| Crystal | Symmetry | Theory | Formation energy [eV/atom] |
|---|---|---|---|
| V<sub>2</sub>Ir<sub>3</sub>Sn intermetallic | P4/mmm | DFT-r2SCAN | -0.31 |